Calculated properties

Task: estimate the HSEsol result for AlNi (P2_13, No. 198) (remark: without LO-TO splitting).
Answer: highest Γ-point phonon frequency 400 cm⁻¹

Q: What does r2SCAN give for BaO6Sb2 (P4/mmm, No. 123) (remark: without LO-TO splitting)?
A: The highest Γ-point phonon frequency is 921 cm⁻¹.

Task: estimate the PET-OMat-S (machine-learned potential) result for GeMnN2 (P6_3/mmc, No. 194) (constrained to the CoGeN2 lattice) (remark: without LO-TO splitting).
Answer: highest Γ-point phonon frequency 751 cm⁻¹

Task: estimate the MACE-MPA-0 (machine-learned potential) result for CaIrRuSi2 (I-4m2, No. 119) (remark: without LO-TO splitting).
Answer: highest Γ-point phonon frequency 369 cm⁻¹

Q: What does rVV10 give for CuC2NH2Br (P-1, No. 2) ((010) in-plane biaxial strain of +2.4%) (remark: without LO-TO splitting)?
A: The highest Γ-point phonon frequency is 3108 cm⁻¹.

Task: estimate the HSE06 result for HfPt (Pmma) (remark: without LO-TO splitting).
Answer: highest Γ-point phonon frequency 147 cm⁻¹

Task: estimate the r2SCAN result for HfO10Ta2W (P4mm, No. 99) (remark: without LO-TO splitting).
Answer: highest Γ-point phonon frequency 1032 cm⁻¹

Q: What does r2SCAN give for GaAl3Sb3As (Pmm2) (-0.75% biaxial strain in the (100) plane) (remark: without LO-TO splitting)?
A: The highest Γ-point phonon frequency is 351 cm⁻¹.

When unstrained Hf2La2O7 (pyrochlore, Fd-3m) is measured, the highest zone-centre phonon is 755 cm⁻¹ (powder, highest Raman-active mode, F2g, Raman spectroscopy).
Q: What does PBEsol give for Hf2La2O7 (Fd-3m, No. 227) (constrained to the Lu2Hf2O7 lattice) (remark: without LO-TO splitting)?
A: The highest Γ-point phonon frequency is 843 cm⁻¹.

Task: estimate the PBEsol result for Pd2InAl (Fm-3m) (remark: without LO-TO splitting).
Answer: highest Γ-point phonon frequency 215 cm⁻¹

Task: estimate the PBEsol result for Ac2Te6Tl3Y (C2/m, No. 12) ((010)-plane biaxial strain: +2%, cell clamped out of plane) (remark: without LO-TO splitting).
Answer: highest Γ-point phonon frequency 137 cm⁻¹

Task: estimate the MACE-MPA-0+D3(BJ) (machine-learned potential) result for ordered K1.5Na0.5Te2O5 (Pm, No. 6) (remark: without LO-TO splitting).
Answer: highest Γ-point phonon frequency 810 cm⁻¹